Simulation summary

| compound | space group | theory | result |
|---|---|---|---|
| Y2Rh5InSi2 | P4/mbm, tetragonal | r2SCAN | ε″ (interband, 3 eV) 10; ε″ (interband, 5 eV) 10 |
| Y2W2C3 | C2/m, monoclinic | r2SCAN | ε″ (interband, 3 eV) 9.5; ε″ (interband, 5 eV) 9.0 |
| ScPt2 | Pnma, orthorhombic | r2SCAN | ε″ (interband, 0.5 eV) 49; ε″ (interband, 0.75 eV) 46; ε″ (interband, 1 eV) 30; ε″ (interband, 1.25 eV) 29; ε″ (interband, 1.5 eV) 31; ε″ (interband, 2 eV) 21 |
| Ti3Pd5 | P4/mmm | r2SCAN | ε″ (interband, 0.5 eV) 76; ε″ (interband, 0.75 eV) 28; ε″ (interband, 1 eV) 16; ε″ (interband, 1.25 eV) 15; ε″ (interband, 1.5 eV) 12; ε″ (interband, 2 eV) 18 |
| LaCuAl5 | P4/mmm, tetragonal | r2SCAN | ε″ (interband, 0.5 eV) 59; ε″ (interband, 0.75 eV) 44; ε″ (interband, 1 eV) 36; ε″ (interband, 1.25 eV) 29; ε″ (interband, 1.5 eV) 26; ε″ (interband, 2 eV) 31 |
| Ni3AuZn2 | P4/mmm, tetragonal | r2SCAN | ε″ (interband, 0.5 eV) 60; ε″ (interband, 0.75 eV) 55; ε″ (interband, 1 eV) 40; ε″ (interband, 1.25 eV) 27; ε″ (interband, 1.5 eV) 20; ε″ (interband, 2 eV) 13 |
| Zr6GaSb2 | P-62m, hexagonal | r2SCAN | ε″ (interband, 0.5 eV) 36; ε″ (interband, 0.75 eV) 35; ε″ (interband, 1 eV) 32; ε″ (interband, 1.25 eV) 34; ε″ (interband, 1.5 eV) 33; ε″ (interband, 2 eV) 21 |
| La2AgGa | Fm-3m, cubic | r2SCAN | ε″ (interband, 0.5 eV) 35; ε″ (interband, 0.75 eV) 66; ε″ (interband, 1 eV) 41; ε″ (interband, 1.25 eV) 28; ε″ (interband, 1.5 eV) 25; ε″ (interband, 2 eV) 19 |
| Mg5Au4In | P4/mmm, tetragonal | r2SCAN | ε″ (interband, 0.5 eV) 77; ε″ (interband, 0.75 eV) 70; ε″ (interband, 1 eV) 45; ε″ (interband, 1.25 eV) 38; ε″ (interband, 1.5 eV) 26; ε″ (interband, 2 eV) 8.6 |
| VNiRuPt | Pmmm, orthorhombic | r2SCAN | ε″ (interband, 0.5 eV) 50; ε″ (interband, 0.75 eV) 39; ε″ (interband, 1 eV) 40; ε″ (interband, 1.25 eV) 45; ε″ (interband, 1.5 eV) 52; ε″ (interband, 2 eV) 49 |
| MnCoNiSb | F-43m, cubic | r2SCAN | ε″ (interband, 3 eV) 16; ε″ (interband, 5 eV) 7.7 |
| Pd5Ga | C2/m | r2SCAN | ε″ (interband, 3 eV) 11; ε″ (interband, 5 eV) 5.8 |
| Tb5Si3C | P6_3/mcm, hexagonal | r2SCAN | ε″ (interband, 3 eV) 11; ε″ (interband, 5 eV) 10 |
| Rh2IrAl8 | Cm, monoclinic | r2SCAN | ε″ (interband, 0.5 eV) 58; ε″ (interband, 0.75 eV) 46; ε″ (interband, 1 eV) 31; ε″ (interband, 1.25 eV) 20; ε″ (interband, 1.5 eV) 15; ε″ (interband, 2 eV) 14 |
| Mo2Ga4Al3 | C2/m, monoclinic | r2SCAN | ε″ (interband, 3 eV) 23; ε″ (interband, 5 eV) 19 |
| HfTi3Si4 | Pm, monoclinic | r2SCAN | ε″ (interband, 0.5 eV) 72; ε″ (interband, 0.75 eV) 47; ε″ (interband, 1 eV) 39; ε″ (interband, 1.25 eV) 31; ε″ (interband, 1.5 eV) 26; ε″ (interband, 2 eV) 18 |
| CaNi4B | P6/mmm | r2SCAN | ε″ (interband, 3 eV) 11; ε″ (interband, 5 eV) 6.6 |
| La3In2Ge | P-3m1, trigonal | r2SCAN | ε″ (interband, 0.5 eV) 43; ε″ (interband, 0.75 eV) 45; ε″ (interband, 1 eV) 39; ε″ (interband, 1.25 eV) 34; ε″ (interband, 1.5 eV) 38; ε″ (interband, 2 eV) 22 |
| Au3In2Sb2 | C2/m, monoclinic | r2SCAN | ε″ (interband, 0.5 eV) 62; ε″ (interband, 0.75 eV) 58; ε″ (interband, 1 eV) 41; ε″ (interband, 1.25 eV) 35; ε″ (interband, 1.5 eV) 34; ε″ (interband, 2 eV) 25 |
| Ni3Ir | I4/mmm | r2SCAN | ε″ (interband, 0.5 eV) 95; ε″ (interband, 0.75 eV) 74; ε″ (interband, 1 eV) 67; ε″ (interband, 1.25 eV) 51; ε″ (interband, 1.5 eV) 39; ε″ (interband, 2 eV) 29 |
| Ca3Ga2Al9 | Immm | r2SCAN | ε″ (interband, 3 eV) 18; ε″ (interband, 5 eV) 3.9 |
| La2Pt2In | P4/mbm, tetragonal | r2SCAN | ε″ (interband, 3 eV) 14; ε″ (interband, 5 eV) 7.7 |
| BaNi2Al2 | P4/nmm, tetragonal | r2SCAN | ε″ (interband, 0.5 eV) 71; ε″ (interband, 0.75 eV) 42; ε″ (interband, 1 eV) 33; ε″ (interband, 1.25 eV) 22; ε″ (interband, 1.5 eV) 16; ε″ (interband, 2 eV) 13 |
| BaAu2BiSb | P4/nmm, tetragonal | r2SCAN+rVV10 | ε″ (interband, 0.5 eV) 23; ε″ (interband, 0.75 eV) 24; ε″ (interband, 1 eV) 17; ε″ (interband, 1.25 eV) 16; ε″ (interband, 1.5 eV) 15; ε″ (interband, 2 eV) 18 |
| La2CuZn | P4/mmm, tetragonal | r2SCAN | ε″ (interband, 3 eV) 8.5; ε″ (interband, 5 eV) 6.3 |
| BaSr3Ag4 | Im-3m | r2SCAN | ε″ (interband, 3 eV) 6.7; ε″ (interband, 5 eV) 3.4 |
| epsilon-Ti2N | P4_2/mnm, tetragonal | r2SCAN | ε″ (interband, 0.5 eV) 30; ε″ (interband, 0.75 eV) 30; ε″ (interband, 1 eV) 26; ε″ (interband, 1.25 eV) 20; ε″ (interband, 1.5 eV) 17; ε″ (interband, 2 eV) 19 |
| TiCoPt2 | I4/mmm, tetragonal | r2SCAN | ε″ (interband, 3 eV) 27; ε″ (interband, 5 eV) 8.4 |
| YTi4Ir5 | P4/mmm | r2SCAN | ε″ (interband, 0.5 eV) 61; ε″ (interband, 0.75 eV) 40; ε″ (interband, 1 eV) 38; ε″ (interband, 1.25 eV) 28; ε″ (interband, 1.5 eV) 21; ε″ (interband, 2 eV) 21 |
| Y3Pd3Al | Cmcm, orthorhombic | r2SCAN | ε″ (interband, 0.5 eV) 100; ε″ (interband, 0.75 eV) 76; ε″ (interband, 1 eV) 42; ε″ (interband, 1.25 eV) 27; ε″ (interband, 1.5 eV) 21; ε″ (interband, 2 eV) 12 |
| Pt3CuZn4 | I4/mmm, tetragonal | r2SCAN | ε″ (interband, 3 eV) 8.4; ε″ (interband, 5 eV) 7.4 |
| La8Zn | I4/mmm, tetragonal | r2SCAN | ε″ (interband, 0.5 eV) 125; ε″ (interband, 0.75 eV) 90; ε″ (interband, 1 eV) 60; ε″ (interband, 1.25 eV) 48; ε″ (interband, 1.5 eV) 36; ε″ (interband, 2 eV) 22 |